Computed values

compound, symmetry, case, method, "surface relaxation Δz of the outer Al atoms (relative to the slab center, outward positive) [Å]"
rhombohedral HfRh4Al3, R-3m, "(10-11) face, top layer a half-occupied layer of Al, then Rh and Al", r²SCAN, -0.33